Simulation summary

zinc-blende InP in F-43m, Pt on In's site, charge +1, spin 1, about Cs symmetry, nucleus: In with 4 P at 2.55 to 2.60 Å, 4.15 Å from the atom with the most spin, mean of 2 alike by PBEsol on HSE06 geometries (remark: the ground state is unsure; the isotropic part lacks core polarization) → isotropic part of the ¹¹⁵In hyperfine interaction 34.7 MHz, ¹¹⁵In anisotropic HF coupling A_aniso (A∥ = A_iso + 2A_aniso) 4.50 MHz
c-indium sesquioxide, Ga-on-In substitution complexed with a C-on-O substitution, charge +3, spin 1/2, on the In site with 6 O at a mean 2.19 Å, about C1 symmetry, nucleus: In with 5 O at 2.09 to 2.20 Å, with the most spin by DD-PBE0 on HSE06 geometries (remark: probably depends on the cell's size; the isotropic part lacks core polarization) → isotropic part of the ¹¹⁵In hyperfine interaction 797 MHz, ¹¹⁵In anisotropic HF coupling A_aniso (A∥ = A_iso + 2A_aniso) 12.7 MHz